{"formula": "Mg7Ga", "sg": "Fm-3m", "xc": "r²SCAN-L", "calculated band gap [eV]": 0.00}
{"formula": "Li2NaTaS4", "sg": "P-42m", "case": "+1.5% biaxial strain in the (001) plane", "xc": "GW (G0W0@HSE06)", "calculated band gap [eV]": 5.99}